Calculations on the reaction AsH2C(CH3)3(g) → AsHC(CH3)3* + H* (dissociative adsorption) at neighbouring atoms of two dimers in one row (bare Si and bare Si) on clean Si(001)-2x1 (slab model with a 2.36 nm² lateral cell) with r2SCAN+rVV10 yield a zero-point vibrational contribution to the activation energy out of the adsorbed precursor state of -0.10 eV, a ZPE contribution to the saddle-point energy relative to the separated reactants of -0.07 eV and a ΔZPE_ads before reaction of 0.03 eV.

With r2SCAN+rVV10, we obtain for the etch step (*O)2Si(CH3)2 + HF(g) + HF(g) → (*O)2SiF(CH3) + CH4(g) + HF(g) (HF replacing CH3, with a second HF as the proton's relay) on SiO₂ (amorphous, Si-CH₃ coverage 4.1 nm⁻²) (Si site, starting coordination 2 O (1.64, 1.65 Å) + 2 C (1.84, 1.85 Å), rupture of the 1.85 Å bond, lateral cell area 1.45 nm²) (remark: one patch of a glass that a learned potential made; one site of one small amorphous model) a barrier ZPE correction (referenced to the adsorbed initial state) of -0.10 eV, a vibrational zero-point correction to the saddle-point energy relative to the infinitely separated reactants of 0.06 eV and a change in zero-point energy on co-adsorption of the two molecules before they react of 0.16 eV.

Calculations on the reaction SiH4(g) → SiH3* + H* (dissociative adsorption) at two neighbouring rebonded atoms at a step's foot (bare Ge and bare Ge) on otherwise hydrogen-covered silicon (001)-(2×1) surface with SB steps in the rebonded configuration (slab model with a 4.73 nm² lateral cell) with r2SCAN+rVV10 yield a zero-point vibrational contribution to the activation energy out of the adsorbed precursor state of -0.03 eV, a ZPE contribution to the saddle-point energy relative to the separated reactants of -0.01 eV, a ΔZPE_ads before reaction of 0.02 eV and a difference in zero-point energy between the product and the separated reactants (product minus reactants) of 0.04 eV.